MgZnS2 (I-42d)
functional: DFT-HSE06
theoretical min. direct gap: 3.891 eV

CsRbV2N4 (F-43m), +2% uniaxial strain along [110]
functional: DFT-HSE06
theoretical min. direct gap: 1.255 eV
E$_{strain}$: 2.889 meV per atom
uniaxial tensile stress (negative in compression): 2.674 GPa

Fr$_{2}$AsOCl$_{4}$F (No. 107), uniaxial strain ε = -1.6% along [001]
functional: HSEsol
theoretical min. direct gap: 3.453 eV

Cs2YbCl4 (I4/mmm), +1.5% biaxial strain in the (001) plane
functional: DFT-HSE06
theoretical min. direct gap: 2.772 eV
E$_{strain}$: 2.054 meV per atom
half-trace of the in-plane stress tensor (compression negative): 0.569 GPa

cubic gallium(III) nitride
functional: DFT (LDA)
theoretical min. direct gap: 1.947 eV
measured: band gap = 3.23 eV (zincblende, direct, modulated photoreflectance)

ordered Cd$_{0.5}$Mg$_{0.5}$S$_{0.5}$Se$_{0.5}$ (No. 156)
functional: DFT-r2SCAN
theoretical min. direct gap: 2.228 eV

Y$_{2}$CN$_{2}$O$_{2}$ (No. 164), in the Lu$_{2}$CN$_{2}$O$_{2}$ lattice
functional: B3LYP
theoretical min. direct gap: 5.726 eV

Pb$_{3}$Sn$_{3}$S$_{2}$Se$_{4}$ (No. 164), uniaxial strain ε = +1.5% along [1-100]
functional: LAK
theoretical min. direct gap: 0.285 eV